Computed values

r2SCAN+rVV10 predicts that the etch step (*O)2Si(OH)2 + H2O(g) + NH3(g) → (*O)Si(OH)3 + *OH + NH3(g) (H2O breaking the Si-O back bond, with NH3 as the proton's relay; once the site has reacted with 1 H2O) on α-cristobalite SiO2(101) surface with 4.9 single silanols/nm² (in-plane cell area of 1.63 nm²) (remark: the saddle covers only a later part of the step) has a vibrational zero-point correction to ΔE‡ with respect to the pre-reaction adsorption complex of 0.00 eV and a zero-point correction to the barrier measured from the separated reactants of 0.21 eV. r2SCAN+rVV10 predicts that the reaction B2H6(g) → BH3* + BH3(g) (dissociative adsorption) at the two atoms of one dimer (bare Si and bare Si) on chlorine-passivated (2×1) reconstruction of the silicon (001) surface, outside the reaction site (surface supercell of 2.36 nm²) (remark: the saddle covers only part of the step) has a ΔE_ZPE of the intrinsic activation barrier (adsorbed state → TS) of -0.06 eV and a difference in zero-point energy between the transition state and the separated reactants of -0.03 eV. r2SCAN+rVV10 gives the reaction GeH4(g) → GeH3* + H* (dissociative adsorption) at the two atoms of one dimer (bare Si and bare Si) on adsorbate-free Si0.5Ge0.5(001)-(2×1) (surface supercell of 2.46 nm²) (remark: one random arrangement of the alloy) a ΔE_ZPE of the intrinsic activation barrier (adsorbed state → TS) of -0.02 eV, a difference in zero-point energy between the transition state and the separated reactants of 0.00 eV, a zero-point energy correction to the adsorption energy before reaction of 0.02 eV and a ZPE contribution to the overall reaction energy, from the separated reactants to the product of 0.05 eV. r2SCAN+rVV10 predicts that the reaction Cl* + H* → HCl(g) (recombinative desorption) with one atom from each of two neighbouring top atoms that aren't dimerised (GeH-Cl and GeH-H) on otherwise H-passivated Ge(001) 2×1 strained +1.5% in plane (surface supercell of 2.64 nm²) has a ΔZPE‡ of -0.12 eV and a ZPE correction to the reaction energy, with separated products as the final state of -0.05 eV. r2SCAN+rVV10 gives the reaction SiH2Cl2(g) → SiHCl2* + H* (dissociative adsorption) at the two atoms of one dimer (bare Si and bare Si) on clean Si(001)-2×1, with one Sn atom in the nearest like top site that isn't bonded to the site (2.36 nm² cell) a ΔE_ZPE of the intrinsic activation barrier (adsorbed state → TS) of -0.02 eV, a difference in zero-point energy between the transition state and the separated reactants of -0.01 eV, a zero-point energy correction to the adsorption energy before reaction of 0.01 eV and a ZPE contribution to the overall reaction energy, from the separated reactants to the product of 0.02 eV. r2SCAN+rVV10 gives the reaction RuCp2 → C10H9Ru* + H* (dissociative adsorption) on Ir(111), with a quarter layer of O in fcc hollows (2×2) (surface supercell of 1.02 nm²) (remark: the saddle covers only a later part of the step) a ZPVE correction to the barrier height, referenced to the path's starting point of -0.05 eV and a difference in zero-point energy between the transition state and the separated reactants of -0.16 eV. r2SCAN+rVV10 gives the reaction N-SiH(NMe2)2* + NH3 → N-SiH(NH2)(NMe2)* + HNMe2 (co-reactant's ligand exchange; following N-H* + SiH(NMe2)3 → N-SiH(NMe2)2* + HNMe2; the grafted Si is bonded to one NH of the surface) on β-Si3N4(0001) terminated with 6.0 NH2 and 6.0 NH groups per nm² (surface supercell of 1.50 nm²) a ΔE_ZPE of the intrinsic activation barrier (adsorbed state → TS) of -0.06 eV, a difference in zero-point energy between the transition state and the separated reactants of 0.01 eV, a zero-point energy correction to the adsorption energy before reaction of 0.07 eV and a zero-point correction to ΔE_rxn, from the separated reactants to the separated products of 0.06 eV. r2SCAN+rVV10 predicts that the reaction NH2* + H2S → SH* + NH3 (surface group's replacement) on GaN(10-10), with one NH2 on each top Ga and one H on each top N (0.99 nm² cell) (remark: the saddle covers only a later part of the step) has a ZPVE correction to the barrier height, referenced to the path's starting point of 0.02 eV and a difference in zero-point energy between the transition state and the separated reactants of 0.17 eV.